DFT-r2SCAN run on amorphous InGaZnO4 (a-InGaZnO4), In atom (bonded to 5 O; 3.68 Å from the defect) at interstitial H (charge +1; as a hydroxyl; nearest metals Ga at 2.3 Å, Zn at 2.5 Å, Zn at 2.5 Å, In at 2.6 Å and Zn at 2.7 Å) (remark: not checked against measurements; a learned potential made the glass; without the cell's charged background, about 0.2 eV higher per unit of positive charge; with the core hole its sign may differ) finished: initial-state In 1s binding-energy shift (relative to its element's mean in the defect-free film) = 0.39 eV, initial-state In 1s binding-energy shift (relative to the same atom without the defect) = 0.12 eV